Computed values

With PET-MAD-S 1.6 (machine-learned potential), we obtain for Ba2SI2 in Ibam a volume of 44.4 Å³/atom.
With PBE, we obtain for zinc-blende SnC in F-43m a volume of 16.5 Å³/atom.
With PBE, we obtain for TaVO4 in Cmmm (on the lattice of TaNbO4) a density of states within about 0.2 eV of the Fermi level of 0.404 states/eV per atom, a spin polarisation near the Fermi level of 78.90 % and a largest spin moment on one atom of 1.866 μB.
Calculations on Pb2HfTiO6 in Pmm2 with PBE yield a lattice constant a of 4.060 Å, a lattice constant b of 8.015 Å, a lattice constant c of 4.303 Å, a density of 8.738 g/cm³, a mean distance to the nearest neighbour of 2.052 Å and a shortest distance from O to its first shell of neighbours of 1.758 Å.
Calculations on Ti12In2TlSn in P-6m2 with optB88-vdW yield a density of states within about 0.4 eV of the Fermi level of 1.204 states/eV per atom.
Calculations on PbWS3Se in P3m1 (on the lattice of SnWS3Se) with rev-vdW-DF2 yield a density of states within about 0.2 eV of the Fermi level of 0.344 states/eV per atom.
Calculations on half-Heusler ScPtSb in F-43m with PBEsol yield a volume of 20.9 Å³/atom.
With PBE, we obtain for Pb4SSeTe2 in C2/m a volume of 31.8 Å³/atom.